{"compound": "U2MoB6", "space_group": "Pbam, no. 55", "method": "DFT (r2SCAN)", "volume [A^3/atom]": 11}
{"compound": "AgVP2S6", "space_group": "P2/c, no. 13", "method": "r²SCAN+rVV10", "E_form [eV/atom]": -0.5}
{"compound": "Rb2LiNiF6", "space_group": "I4/mmm, no. 139", "method": "hybrid DFT (HSE06)", "calculated direct band gap [eV]": 3.06}
{"compound": "matlockite-type bismuth oxide iodide", "method": "hybrid DFT (HSE06)", "calculated direct band gap [eV]": 2.63, "measured": "smallest direct gap = 1.94 eV (298 K, optical absorption)"}